First-principles data

Within ωB97X-V, the transition state of the gas-phase addition WOF4 + Si2H6 → W(SiH3O)(SiH3)F4 (singlet path) is found to have an abs(ν_imag) of 268 cm-1, an internuclear distance R(W–Si) of the additional bond between the two reactant fragments of 2.94 Å, a MBO of the extra W–Si bond between the two reactants of 0.25 and a Hirshfeld charge of the first reactant fragment of -0.12 e.
Within ωB97X-D3(BJ), the gas-phase protonolysis TS for Pt(OH)F5 + H2O → Pt(OH)2F4 + HF (triplet-state reaction, step 1 out of 2) is found to have an abs(ν_imag) of 86 cm-1, a Hirshfeld charge of the first reactant fragment of -0.19 e and an excess of spin-up over spin-down electrons on the first reactant's atoms of 1.00.
the third transition state in the aqueous cleavage of the Al-O bond of Al(OH)2(H2O)-OSi(OH)3 (a cluster model of a silicate of Al) by H3PO4 (3 further explicit waters, etchant at 1 mol/L, a path on which the metal first binds the new group; at this point: 2 H transfers) was studied in B3LYP-D4/C-PCM, where its magnitude of the unstable-mode frequency equals 770 cm-1.
Within ωB97X-D3(BJ), the transition state of the gas-phase protolysis Rh(MeCp)(chd) + N2H4 → Rh(NH2NH)(chd) + MeCpH (singlet path; MeCpH: 1-methylcyclopentadiene, chd: 1,3-cyclohexadiene) is found to have an abs(ν_imag) of 559 cm-1 and a Hirshfeld charge of the first reactant fragment of 0.12 e.
the transition state of the gas-phase reaction Ru(acac)2(CO) + SiH3NHSiH3 → RuH(N(SiH3)2)(acac)2(CO) (singlet path; second reactant: a molecular model of an imide bridge; surface modeled: silicon nitride; acac: acetylacetonate) was studied in ωB97X-D3(BJ), where its abs(ν_imag) equals 201 cm-1, its internuclear distance R(C–H) of the additional bond between the two reactant fragments equals 1.37 Å, its MBO of the extra C–H bond between the two reactants equals 0.40 and its Hirshfeld charge of the first reactant fragment equals 0.42 e.
Within ωB97X-D3(BJ), the transition state for the gas-phase ligand-exchange reaction MoO2F2 + SiH2I2 → MoO2FI + SiH2FI (on the S = 0 spin surface) is found to have an abs(ν_imag) of 121 cm-1 and a Hirshfeld charge of the first reactant fragment of -0.09 e.
the transition state for the gas-phase ligand-exchange reaction GeCl3CH2CH3 + Zn(C2H5)2 → GeCl2(CH2CH3)2 + Zn(C2H5)Cl (on the S = 0 spin surface) was studied in ωB97X-D3(BJ), where its abs(ν_imag) equals 118 cm-1, its internuclear distance R(Cl–Zn) of the additional bond between the two reactant fragments equals 2.59 Å, its MBO of the extra Cl–Zn bond between the two reactants equals 0.29 and its Hirshfeld charge of the first reactant fragment equals -0.10 e.
the transition state of the gas-phase ligand exchange Rh(hfac)(CO)2 + Si2H6 → RhH(CO)2 + CF3C(O)CHC(CF3)OSiH2SiH3 (singlet path, step 2 of 2; hfac: hexafluoroacetylacetonate) was studied in ωB97X-D3(BJ), where its abs(ν_imag) equals 119 cm-1, its internuclear distance R(Rh–Si) of the additional bond between the two reactant fragments equals 2.45 Å, its MBO of the extra Rh–Si bond between the two reactants equals 0.66 and its Hirshfeld charge of the first reactant fragment equals 0.12 e.
Within ωB97X-D3(BJ), the transition state of the gas-phase oxidative addition Rh(hfac)(CO) + CH3CH2I → Rh(C2H5)(hfac)I(CO) (singlet path; hfac: hexafluoroacetylacetonate) is found to have an abs(ν_imag) of 295 cm-1 and a Hirshfeld charge of the first reactant fragment of -0.11 e.
the transition state of the gas-phase oxygen transfer Cu(acac) + N2O → CuO(acac) + N2 (triplet path, step 2 of 2; acac: acetylacetonate) was studied in ωB97X-D3(BJ), where its abs(ν_imag) equals 620 cm-1, its internuclear distance R(Cu–N) of the additional bond between the two reactant fragments equals 2.53 Å, its MBO of the extra Cu–N bond between the two reactants equals 0.13, its Hirshfeld charge of the first reactant fragment equals 0.42 e and its excess of spin-up over spin-down electrons on the first reactant's atoms equals 0.92.
the transition state of the gas-phase ligand exchange Ga(CH3)3 + SiCl(CH3)3 → Ga(CH3)2Cl + Si(CH3)4 (singlet path) was studied in ωB97X-D3(BJ), where its abs(ν_imag) equals 238 cm-1, its internuclear distance R(Ga–Si) of the additional bond between the two reactant fragments equals 2.89 Å, its MBO of the extra Ga–Si bond between the two reactants equals 0.13 and its Hirshfeld charge of the first reactant fragment equals -0.03 e.
the transition state of the gas-phase oxygen transfer Ir(Me-amd)(CO) + N2O → IrO(Me-amd)(CO) + N2 (triplet path; Me-amd: N,N'-dimethylacetamidinate) was studied in ωB97X-D3(BJ), where its abs(ν_imag) equals 212 cm-1, its internuclear distance R(Ir–N) of the additional bond between the two reactant fragments equals 2.34 Å, its MBO of the extra Ir–N bond between the two reactants equals 0.37, its Hirshfeld charge of the first reactant fragment equals 0.34 e and its excess of spin-up over spin-down electrons on the first reactant's atoms equals 1.02.
the transition state of the gas-phase oxidative addition Rh(Me-amd)(CO)2 + H2O → RhH(Me-amd)(OH)(CO)2 (singlet path; Me-amd: N,N'-dimethylacetamidinate) was studied in ωB97X-D3(BJ), where its abs(ν_imag) equals 1223 cm-1 and its Hirshfeld charge of the first reactant fragment equals 0.19 e.
Within ωB97X-D3(BJ), the transition state of the gas-phase abstraction Ti(N(CH3)2)3Cp + CH3 → Ti(CH3NCH2)(N(CH3)2)2Cp + CH4 (doublet-state reaction) is found to have an abs(ν_imag) of 1312 cm-1, a Hirshfeld charge of the first reactant fragment of 0.06 e and an excess of spin-up over spin-down electrons on the first reactant's atoms of 0.42.
the transition state for the gas-phase ligand-exchange reaction MoF5 + SiCl4 → MoClF4 + SiCl3F (doublet-state reaction) was studied in ωB97X-D3(BJ), where its abs(ν_imag) equals 85 cm-1, its Hirshfeld charge of the first reactant fragment equals 0.04 e and its excess of spin-up over spin-down electrons on the first reactant's atoms equals 0.96.
TS2 of HF-mediated Ti-N bond scission in aqueous solution for the Ti(OH)3-NH2 cluster (oxidised Ti nitride surface model) (3 further explicit waters, etchant at 1 mol/L, a path on which the metal first binds the new group; at this point: Ti-N breaks) was studied in B3LYP-D4/C-PCM, where its magnitude of the unstable-mode frequency equals 149 cm-1.
Within ωB97X-D3(BJ), the transition state of the gas-phase abstraction Rh(EtCp)(cod) + OH → Rh(cyclo[C(CH2CH2)CHCHCHCH])(cod) + H2O (doublet path; cod: 1,5-cyclooctadiene) is found to have an abs(ν_imag) of 714 cm-1, a Hirshfeld charge of the first reactant fragment of 0.10 e and an excess of spin-up over spin-down electrons on the first reactant's atoms of 0.36.
the transition state of the gas-phase ligand exchange Ir(acac)(cod) + Al(CH3)2Cl → Ir(cod)Cl + Al(acac)(CH3)2 (singlet path, step 2 of 2; acac: acetylacetonate, cod: 1,5-cyclooctadiene) was studied in ωB97X-D3(BJ), where its abs(ν_imag) equals 87 cm-1 and its Hirshfeld charge of the first reactant fragment equals 0.17 e.
Within B3LYP-D4/C-PCM, the first transition state in the aqueous cleavage of the Zn-O bond of Zn(OH)(H2O)2-OSn(OH)3 (a cluster model of an oxide of In, Ga, Zn or Sn, such as IGZO or ITO) by H2O2 (keeping its O-O bond) (3 further explicit waters, etchant at 1 mol/L, a path on which the metal first binds the new group; at this point: Zn-O forms) is found to have a magnitude of the unstable-mode frequency of 73 cm-1.
the second transition state (TS2) on the pathway in which HF2⁻ attacks NbO(OH)2-ONbO(OH)2 (a cluster representing Nb2O5) in water and breaks its Nb–O bond (3 further explicit waters, etchant at 1 mol/L, a path on which the metal first binds the new group; at this point: Nb-F forms) was studied in B3LYP-D4/C-PCM, where its magnitude of the unstable-mode frequency equals 77 cm-1.
the first transition state in the aqueous cleavage of the Ta-O bond of TaO(OH)2-OTaO(OH)2 (a cluster model of Ta2O5) by HO2⁻ (keeping its O-O bond) (3 further explicit waters, etchant at 1 mol/L, a path on which the metal first binds the new group; at this point: Ta-O forms) was studied in B3LYP-D4/C-PCM, where its magnitude of the unstable-mode frequency equals 42 cm-1.
Within ωB97X-D3(BJ), the transition state of the gas-phase abstraction Ta(CH3)3Cl2 + Br → Ta(CH2)(CH3)2Cl2 + HBr (doublet path) is found to have an abs(ν_imag) of 40 cm-1, a Hirshfeld charge of the first reactant fragment of 0.11 e and an excess of spin-up over spin-down electrons on the first reactant's atoms of 0.87.
the first transition state in the aqueous cleavage of the Hf-O bond of Hf(OH)3-OY(OH)2(H2O) (a cluster model of doped or mixed HfO2) by HF with H3O⁺ (3 further explicit waters, etchant at 1 mol/L, its parts already together, a path on which the metal first binds the new group; at this point: Hf-F forms) was studied in B3LYP-D4/C-PCM, where its magnitude of the unstable-mode frequency equals 78 cm-1.
Within ωB97X-D3(BJ), the transition state of the gas-phase protolysis PtH2(MeCp)(CH3) + H2 → PtH3(MeCp) + CH4 (on the S = 0 spin surface) is found to have an abs(ν_imag) of 920 cm-1, an internuclear distance R(Pt–H) of the additional bond between the two reactant fragments of 1.66 Å, a MBO of the extra Pt–H bond between the two reactants of 0.37 and a Hirshfeld charge of the first reactant fragment of -0.05 e.